Computed values

crystal; space group; theory; remark; magnetic moment per atom [μB per atom]
As2BeCaZn; P2/m, No. 10; r²SCAN+rVV10; -; 0.00
L12 Pt3Ti; Pm-3m, No. 221; GGA-PBEsol; -; 0.00
Ca2PdY; Pnma, No. 62; r²SCAN; -; 0.12
tetragonal lithium amide; -; r²SCAN+rVV10; -; 0.00
B4Co4Er; P4_2/nmc, No. 137; r²SCAN; "4f moments left out; the magnetic order is undecided"; 0.00
MgPt2Sb; Fm-3m, No. 225; r²SCAN; -; 0.00
thorium oxide (ThO2); Pnma, No. 62; HSE; -; 0.00
ordered Cs0.4Li0.6F; P321, No. 150; r²SCAN; -; 0.00
FeNb4P; P4/mcc, No. 124; r²SCAN; -; 0.21
C4HeZr8; R-3m, No. 166; r²SCAN; -; 0.00
AlF6Tl; P4_2/m, No. 84; r²SCAN+rVV10; -; 0.00
As2Nb2RhTc; P-4m2, No. 115; r²SCAN; -; 0.00
Cu2Sb; P4/nmm; DFT-LDA; -; 0.00
Li2O6SnTe; C2, No. 5; r²SCAN; -; 0.00
Br6Sn2Sr; C2/m, No. 12; rev-vdW-DF2; -; 0.00
CuAlSe2; Pmc21; HSE06+D3; -; 0.00